Simulation summary

We ran DFT-r2SCAN on a near-interface N vacancy complexed with 2 F atoms for Si3N4 on the polar faces of Al0.25Ga0.75N (1.2 Å into the amorphous Si3N4 from interface 1, the metal face, (0001), of Al0.25Ga0.75N against Si3N4) (remark: one site in one model; not checked against measurements) and found that its binding energy (positive if bound) relative to 2 separate atoms of interstitial F 4.7 Å into the amorphous Si3N4 (Fermi level at the VBM of Al0.25Ga0.75N) is 5.61 eV, its binding energy (positive if bound) relative to 2 separate atoms of interstitial F 4.7 Å into the amorphous Si3N4 (Fermi level at mid-gap of Al0.25Ga0.75N) is 3.55 eV and its binding energy (positive if bound) relative to 2 separate atoms of interstitial F 4.7 Å into the amorphous Si3N4 (Fermi level at the CBM of Al0.25Ga0.75N) is -0.25 eV.